1. Ta3C2N in Ama2: DFT-r2SCAN C–neighbour distance averaged over the 5 closest atoms 2.179 Å